DFT results

r2SCAN meta-GGA predicts that the (110) facet of tetragonal ZnBeS2 in I-42d (5.4 Å thin film) has an ionization potential of 6.6 eV.
HSE06 hybrid DFT predicts that the (001) surface of MnO2 in Fd-3m (8.0 Å film) (remark: not the ground state) has an ionization potential of 7.4 eV.
r2SCAN meta-GGA predicts that the (010) facet of monoclinic Pb6S5Te in C2/m (12.8 Å thin film) has an ionization potential of 4.6 eV.
HSE06 hybrid DFT gives the (10-10) facet of trigonal MnBaP2Se8 in P-3 (10.5 Å thin film) an ionization potential of 6.2 eV.